[PET-OMat-S (machine-learned potential)] InPd4 (P-6m2): bulk elastic modulus = 127 GPa
[DFT (LDA)] InNaSe (P4/mmm): bulk elastic modulus = 24 GPa
[DFT-PBE] PtIrMoW (Pmm2): bulk elastic modulus = 307 GPa
[PET-OMAD-S (machine-learned potential)] BiLiPd2 (Fm-3m): bulk elastic modulus = 98 GPa
[PET-OMAD-S (machine-learned potential)] GaScY6N8 (C2/m): bulk elastic modulus = 168 GPa
[DFT (LDA)] zincblende SiGe: bulk elastic modulus = 85 GPa
[PET-OMat-S (machine-learned potential)] HfMgAs2 (I-42d): bulk elastic modulus = 54 GPa
[MACE-MPA-0+D3(BJ) (machine-learned potential)] BiSbCl3I3 (P3): bulk elastic modulus = 7 GPa
[PET-OMat-S (machine-learned potential)] Ga2InAs3 (P3m1): bulk elastic modulus = 54 GPa
[SevenNet-0 (machine-learned potential)] CsCl-type ZnLa: bulk elastic modulus = 50 GPa
[DFT-PBEsol] InScN2 (P3m1): bulk elastic modulus = 139 GPa
[r²SCAN+D3(BJ)] Be2AsI (P3m1): bulk elastic modulus = 36 GPa
[DFT-PBEsol] GaTaO4 (I41/amd): bulk elastic modulus = 249 GPa
[DFT-PBEsol] InBN2 (P-4m2): bulk elastic modulus = 220 GPa
[DFT-PBE] Ge2COS (Cc): bulk elastic modulus = 46 GPa
[DFT-PBE] AlHfC2 (P4/mmm): bulk elastic modulus = 199 GPa
[MACE-MPA-0 (machine-learned potential)] Al3Mg2La (P6/mmm), cell parameters taken from LaPd2Al3: bulk elastic modulus = 106 GPa
[SevenNet-0 (machine-learned potential)] TiCs4GeCl12 (R-3m): bulk elastic modulus = 9 GPa
[SevenNet-l3i5 (machine-learned potential)] Y2Mn2O7 (Fd-3m): bulk elastic modulus = 182 GPa
[MACE-MPA-0 (machine-learned potential)] Co7Cu (C2/m): bulk elastic modulus = 189 GPa
[PET-OMat-S (machine-learned potential)] MgCdTe2 (P3m1): bulk elastic modulus = 35 GPa
[PET-OMat-S (machine-learned potential)] Ni3Zr2Hf (Amm2): bulk elastic modulus = 141 GPa
[r²SCAN+rVV10] PbCdS2 (P4/mmm): bulk elastic modulus = 68 GPa
[optB88-vdW] CdI2-type hafnium diselenide: bulk elastic modulus = 35 GPa